Calculated properties

We ran PBEsol on Sc2Ni2Zn intermetallic (Immm, orthorhombic) and found that its atomic volume is 15.3 Å^3/atom.